Calculated properties

Sr3P2O2S6 (space group P-3m1)
functional: DFT-HSE06
calculated smallest direct gap: 2.87 eV
crystal density: 3.08 g cm⁻³
energy above the convex hull of competing phases: 55 meV/atom

Bi2Mg4O9 (space group P-3c1, No. 165)
functional: DFT-r2SCAN
calculated smallest direct gap: 1.90 eV

ErCu3S3 (space group R-3, No. 148)
functional: DFT-HSE06
remark: 4f levels left out
calculated smallest direct gap: 2.53 eV

Pb3CdSe4 (space group R-3m, No. 166)
functional: DFT-HSE06
calculated smallest direct gap: 0.90 eV